Computed values

Within LDA on r2SCAN+rVV10 geometries, the 6-cation-layer rutile (P42/mnm) TiO2(101) slab in vacuum (2×1 cell, with 5 H2O taken up on each face per 50 Å² cell) (remark: not checked against measurements; these methods wrongly put other TiO2 phases below rutile) is found to have an excess energy over bulk rutile (space group P42/mnm) and isolated H2O at 0 K of -274.1 meV per cation.